Simulation summary

r2SCAN gives S on the O site in magnesium oxide (charge 0, atom: Mg with 5 O at 1.97 to 2.15 Å and 1 S at 2.28 Å, 2.3 Å from the defect) a QTAIM atomic charge of Mg in the ground state of 1.65 e and a Bader charge difference Δq of Mg (defective minus pristine crystal) of -0.02 e.